First-principles data

compound; symmetry; system; method; remark; excess energy with respect to bulk at 0 K [eV atom⁻¹]; (E − E_bulk)/A at 0 K (A the nominal surface area) [J/m²]
tantalum nitride (TaN); Fm-3m, No. 225; isolated [110] nanowire with a diameter of 0.42 nm, made, 4 atoms per unit cell, composition Ta2N2; RPBE on rescaled r2SCAN geometries; not checked against measurements; 1.376; 2.12
Cu3Al; Pmmn, No. 59; isolated [010] nanowire with a diameter of 0.77 nm, made, 20 atoms per axial period (Al5Cu15), setting with b longer than a; DFT-r2SCAN; not checked against measurements; 0.709; 1.82